DFT results

a polar o-phase (Pca21) Hf0.5Zr0.5O2 (100) film with 6 layers of metal ions and vacuum on both sides (P ∥ c, alternating Hf/Zr planes, 1×2 supercell, unpassivated, 1 Be_Hf + 1 V_O per 51 Å² cell, dopants in the subsurface cation layer of the face with the lower pre-doping vacuum level) was studied in r2SCAN+rVV10 (remark: not checked against measurements; the doped film is only metastable), where its solution energy per beryllium atom from wurtzite BeO, releasing monoclinic HfO2 equals 1.510 eV per Be and its Δ(ΔE_vac) on doping (higher minus lower vacuum-level face of the undoped film) equals -0.26 eV.